DFT results

With HSE06 hybrid DFT, we obtain for amorphous Ge7As29Te64 (at.%) (remark: a learned potential made the glass) a calculated gap without tail states of 1.358 eV.
Calculations on amorphous As59S41 (at.%) with HSE06 hybrid DFT (remark: a learned potential made the glass) yield a calculated gap without tail states of 2.277 eV.
Calculations on amorphous Ge20Sb9Te41.9S29.1 with HSE06 hybrid DFT (remark: a learned potential made the glass) yield a calculated gap without tail states of 1.666 eV.
Calculations on amorphous Sb18Te82 (at.%) with HSE06 hybrid DFT (remark: a learned potential made the glass) yield a calculated gap without tail states of 1.102 eV.
With HSE06 hybrid DFT, we obtain for amorphous Ga10Ge5Sb5Te80 (at.%) (remark: a learned potential made the glass) a calculated gap without tail states of 1.226 eV.
Calculations on amorphous As37Sb8Se55 with r²SCAN+D3 (remark: a learned potential made the glass) yield a calculated gap without tail states of 1.563 eV.
With HSE06 hybrid DFT, we obtain for amorphous Ge39Si13Se48 (at.%) (remark: a learned potential made the glass) a calculated gap without tail states of 1.867 eV.
With HSE06 hybrid DFT, we obtain for amorphous Sb25Si20Te55 (remark: a learned potential made the glass) a calculated gap without tail states of 1.515 eV.